Simulation summary

HSE06@PBE predicts that Al$_{7}$Ga$_{2}$P$_{3}$As$_{6}$ (Cm) has a computed E$_{g}$^dir of 2.515 eV.